Computed values

| formula | case | method | remark | result |
|---|---|---|---|---|
| O-deficient site (V_O) with added N close to the a-HfO2/a-SiO2 interface | depth in a-HfO2 = 1.2 Å, relative to interface 1 | DFT-HSE06 | one site in one model; includes a wider rearrangement of the stack; this method missed its lab check | transition level above valence band of amorphous HfO2 (+2/-1) 2.18 eV |
| substitutional hafnium (Hf_Al) near the interface in an amorphous HfO2-on-Al2O3 stack, both layers amorphous | layer: amorphous Al2O3, distance from interface 1: 1.1 Å, bonded atoms: 5 O | HISS | one site in one model; a metastable level in HSE06; not converged with the cell's size; the same calculation in HSE06 missed its lab check | transition level above valence band of amorphous HfO2 (0/-1) 5.24 eV |